Calculated properties

1. strontium calcium tin oxide SrCaSn2O6 (P4/mmm): GGA-PBE volume 14.0 Å³ per atom
2. FeGeSi (Ima2), no spin: GGA-PBEsol volume 12.8 Å³ per atom
3. vanadium tungsten nitride VWN2 (Imm2): GGA-PBEsol density of states within about 0.2 eV of the Fermi level 0.496 states/eV per atom, mean Fermi velocity 4.071 10⁵ m/s
4. sodium iridium oxide Na2IrO3 (C2/m), -1.2% uniaxial strain along [010]: GGA-PBEsol net magnetic moment 0.17 μB per atom
5. MoSeTe, two-dimensional (2D) nanosheet: GGA-PBE mean electron effective mass 0.61 electron masses
6. pyrochroite H2MnO2 (P-3m1): rev-vdW-DF2 (remark: not the ground state) shear modulus (Hill average) 30.44 GPa, Young's modulus (Hill average) 76.37 GPa, elastic constant C11 131.0 GPa, elastic constant C12 55.33 GPa, elastic constant C13 21.43 GPa, elastic constant C33 59.24 GPa
7. niobium oxide NbO2, two-dimensional (2D) nanosheet, -0.8% uniaxial strain along a shortest lattice vector: r²SCAN (remark: doubtful: the cells may differ in a second way, such as a distortion that only some of them made, so their differences needn't come from the stated change) work function 7.06 eV
8. In3Ga3S2Se4 (Cm), -2% uniaxial strain along [100]: rev-vdW-DF2 volume 26.1 Å³ per atom